Simulation summary

(110)-oriented trimolybdenum phosphide surface (C2/m) by DFT (r2SCAN) => surface energy 1.7 J m-2
silver tin antimonide AgSn2Sb3 (Immm) by DFT (r2SCAN) => mass per unit volume 7.28 g/cm³, E_hull (compound itself excluded from the hull) 107 meV/atom, cohesive energy (E_coh) 2.74 eV atom⁻¹, DOS at EF 0.49 per eV per atom
wurtzite CdTe (P63mc), interstitial Ag by r²SCAN+rVV10 => volume change on inserting one Ag atom 14.1 Å^3, change in total magnetization of the cell upon insertion of one Ag atom 0.00 μB
intermetallic Ho4PdGa12 (Im-3m) by DFT (r2SCAN) => mass per unit volume 8.57 g/cm³, E_hull (compound itself excluded from the hull) -15 meV/atom, DOS at EF 0.18 per eV per atom
intermetallic Pt2Al (Pnma) by DFT (r2SCAN) => formation energy of the most stable exchange antisite pair 1.70 eV
(001)-oriented Bi2YO4Cl surface (P4/mmm) by DFT (r2SCAN) => surface energy 0.4 J m-2
MgCu2SiSe2S2 (Pmn21) by r²SCAN+rVV10 => V/N 20 Å³ per atom
mercury aluminum sulfide HgAl2S4 (I-4) by hybrid DFT (HSE06) => magnetization M 0.0 μB per atom
MnGa2 (P4/mmm), (100) surface by DFT (r2SCAN) (remark: on (100), nearest to Mn) => r2SCAN H2(g) dissociative chemisorption barrier 0.037 eV, r²SCAN transition state energy for dissociative chemisorption of H2 0.04 eV
Ca5Au2Sb (I4/mcm) by r²SCAN+rVV10 => calculated energy gap 0.0 eV
CuMn2O4 (I41/amd), (110) surface by DFT (r2SCAN) => surface energy 0.6 J m-2
GeSb2Te4 (R3m), (11-20) surface by r²SCAN+rVV10 => surface energy 0.5 J m-2